Calculated properties

formula & symmetry & case & method & remark & result \\
\hline
Hg3S2Se & P31m, No. 157 & - & r2SCAN0 & - & theoretical smallest direct gap 1.038 eV \\
Lu2Mn3NiSi4 & C222, No. 21 & - & HSE06 & doubtful & formation energy -0.54 eV/atom \\
RbNaO & F-43m & - & MVS & doubtful & hole mass (harmonic mean over directions) 3.508 m_e \\
AgTi4 & I4/mmm, No. 139 & - & HISS & - & volume 17.2 Å³/atom \\
Cd3MgSeTe3 & Pmm2, No. 25 & uniaxial [010] strain of +2% & HSE06 & - & theoretical smallest direct gap 1.730 eV \\
AsNb3Sb3Ta & Pmm2, No. 25 & - & PET-OMat-S (machine-learned potential) & - & bulk modulus 136 GPa \\
Nb4Si4TaTi & P4/m, No. 83 & -0.5% isotropic strain within the (001) plane & TPSS & - & density of states within about 0.2 eV of the Fermi level 0.538 states/eV per atom \\
IrMo2Rh & P4/mmm, No. 123 & - & HSE06 & - & theoretical band gap 0.00 eV \\
HfSe5Sn2Te & Cm, No. 8 & in the HfPt2Se5Te lattice & r2SCAN+rVV10 & without LO-TO splitting & highest zone-center phonon frequency 254 cm-1 \\
Cd3LiO4Rb & Cm, No. 8 & uniaxial [010] strain of +1% & mTASK & - & theoretical smallest direct gap 2.236 eV \\
Ti4AlO2S & P-6m2 & - & r²SCAN & - & phonon-limited resistivity at 300 K 116.9 μΩ cm \\
Cd4MgZnSe5Te & Cm & - & r²SCAN & - & volume 28.4 Å³/atom \\
AlInO2 & P63/mmc, No. 194 & - & r²SCAN & - & formation energy -2.43 eV/atom \\
CFC-12 (CCl2F2) & Fdd2, No. 43 & 3 GPa & r2SCAN+D3(BJ) & - & longest distance from F to its first shell of neighbours 1.335 Å; change in volume -17.25 % \\
Fe2I6Pb & C2/m, No. 12 & - & r2SCAN+rVV10 & - & largest spin moment on one atom 3.574 μB \\
AgBa2Cu & R3m, No. 160 & -3% isotropic strain within the (11-20) plane & r²SCAN & - & density of states within about 0.2 eV of the Fermi level 0.687 states/eV per atom; mean Fermi velocity 3.673 10⁵ m/s; energy relative to the unstrained cell 7.090 meV/atom; mean in-plane stress, positive in tension -0.987 GPa \\